| Formula | Space group | System | Method | Result | experiment |
|---|---|---|---|---|---|
| aluminum nitride (AlN) | R3m | at 5 GPa | r²SCAN | theoretical band gap 4.50 eV | AlN (wurtzite, P63mc) at ambient pressure: band gap = 6.2 eV (298 K) |
| Na2CrOCl5 | Cm | - | PET-OMat-S (machine-learned potential) | volume per atom 26.0 Å³/atom | - |
| C3GePb3Sn | Pmm2 | - | HLE17 | electronic density of states near the Fermi level (within about 0.2 eV) 0.164 states/eV per atom | - |
| F6PdSr | Fm-3m | on the lattice of CaPdF6 | HSE06 | theoretical smallest direct gap 4.773 eV | - |